{"compound": "Ti2NbAl9", "space_group": "P-3m1", "method": "HSE06", "remark": "doubtful: it includes the strain energy of another functional's geometry", "alloy formation enthalpy from the Pm-3m parent compounds TiAl₃ and NbAl₃ [meV atom⁻¹]": -4.606}